Ga3InAs3N (Pm, No. 6), uniaxial [001] strain of +3.6%, laterally clamped | r2SCAN | elastic strain energy: 12.02 meV per atom | uniaxial normal stress (compression negative): 5.024 GPa
Cd4ZnSSe4 (Imm2, No. 44) | r2SCAN | min. optical phonon freq. at Γ (imag. as negative): 34.37 cm⁻¹
CsCl-type ZrRh | PBEsol+DMFT | largest paramagnetic-state d-shell local moment at long times: 0.082 Bohr magnetons | largest equal-time local magnetic moment of any d shell: 1.229 Bohr magnetons | ratio of the quasiparticle effective mass to the band mass: 1.070
Ga3PtTa2 (R-3m, No. 166) | PBEsol | min. optical phonon freq. at Γ (imag. as negative): 22.76 cm⁻¹
cinnabar-type mercury selenide (P3221, No. 154), +1.5% biaxial strain parallel to (11-20) | HSE06+D3(BJ) | min. optical phonon freq. at Γ (imag. as negative): 26.24 cm⁻¹
MgHgSe2 (I-42d), -2% uniaxial strain along [001] | HSE06 | computed smallest valence-to-conduction band gap at the same k-point: 1.603 eV | elastic strain energy: 0.947 meV per atom | uniaxial normal stress (compression negative): -0.527 GPa
ScAlWO6 (P-31c) | DD-RSH-CAM | computed energy band gap: 4.96 eV
Cu2AgRu3 (P4/mmm, No. 123) | r2SCAN+SOC | average volume per atom: 13.6 Å^3/atom
Cu2MgSrSi2 (P-3m1, No. 164) | HSEsol | min. optical phonon freq. at Γ (imag. as negative): 99.00 cm⁻¹
MnTe2 (P-3m1), on the lattice of VTe2 | r2SCAN+rVV10 | net magnetic moment μ: 1.04 Bohr magnetons per atom
PdSrP (P-6m2, No. 187) | r2SCAN | ρab (phonon-limited, 300 K): 15.22 uOhm cm | phonon-limited resistivity along the c axis at 300 K: 214.5 uOhm cm | λep: 0.453 | electron mean free path at 300 K: 7.047 nm
AlScIn2As4 (R3m, No. 160) | CAM-B3LYP | computed smallest valence-to-conduction band gap at the same k-point: 3.857 eV
scandium aluminate (P21/m, No. 11) | RPA@r2SCAN | E_f: -3.60 eV atom⁻¹
Rb2Ca2H4ClF (I4/mmm) | rVV10 | electron effective mass m*: 0.53 m_0
Zn2SeCl2 (P-3m1, No. 164), in the Zn2SCl2 lattice | rVV10 (remark: without LO-TO splitting) | highest phonon wavenumber at q = 0 (without LO–TO splitting): 268 cm⁻¹
SnCuLa3Se7 (P63, No. 173), uniaxially strained by -1.5% along [11-20] | RS-DDH | computed smallest valence-to-conduction band gap at the same k-point: 2.162 eV
Pb4SSe2Te (R3m), at 4 GPa | r2SCAN (remark: without LO-TO splitting) | highest phonon wavenumber at q = 0 (without LO–TO splitting): 215 cm⁻¹
WTi2C2Si (P-6m2, No. 187) | r2SCAN | density: 7.716 g/cm³ | mean NN distance: 2.205 Å | length of lattice vector a: 3.083 Å | length of lattice vector c: 17.34 Å | average distance from the W site to its 3 nearest neighbors: 2.125 Å
niobium pentoxide (C2/m, No. 12), uniaxial [001] strain of +3%, laterally clamped | HSE06 | computed energy band gap: 4.00 eV [experiment: Nb2O5 (phase not stated): band gap = 3.4 eV (n-type)]
Bi2SrBa3O (Immm, No. 71) | r2SCAN | average volume per atom: 36.0 Å^3/atom
AlPOTe3 (P1, No. 1) | r2SCAN+D3(BJ) (remark: doubtful: it includes the strain energy of another functional's geometry) | E_f: -0.62 eV atom⁻¹
ZnCa2NAs (P21/m, No. 11) | PET-OMat-S (machine-learned potential) (remark: without LO-TO splitting) | highest phonon wavenumber at q = 0 (without LO–TO splitting): 597 cm⁻¹
Ni2NbSi3 (P-4m2, No. 115), in the VNi2Si3 lattice | SevenNet-l3i5 (machine-learned potential) (remark: without LO-TO splitting) | highest phonon wavenumber at q = 0 (without LO–TO splitting): 449 cm⁻¹
PbCs2Se2O8 (R-3m, No. 166) | MACE-MPA-0 (machine-learned potential) | GH: 5.61 GPa | Hill Young's modulus EH: 15.31 GPa | elastic stiffness coefficient c11: 42.72 GPa | elastic stiffness coefficient c12: 26.19 GPa | elastic stiffness coefficient c13: 8.92 GPa | elastic stiffness coefficient c33: 18.88 GPa
Ga3Pb3Ge2SbO14 (P321, No. 150) | r2SCAN | electron effective mass m*: 0.51 m_0
GaTa2C (R3m, No. 160) | HSE06 | average volume per atom: 14.1 Å^3/atom
KPSSe2 (Immm, No. 71) | PET-OMAD-S (machine-learned potential) | E_f: -0.55 eV atom⁻¹
CsRbNiO2 (Cmcm) | r2SCAN+rVV10 | E_f: -1.33 eV atom⁻¹
Mo2W (Cmcm, No. 63) | HSE06 | computed energy band gap: 0.00 eV
Tl2AgBiCl6 (Fm-3m) | mBJ | computed energy band gap: 2.54 eV
In3P2As (Cm, No. 8) | GFN1-xTB (tight binding) | elastic-constant Debye temperature TD: 231.1 K
ZnCd2S2Te (P3m1, No. 156) | PBEsol (remark: without LO-TO splitting) | highest phonon wavenumber at q = 0 (without LO–TO splitting): 296 cm⁻¹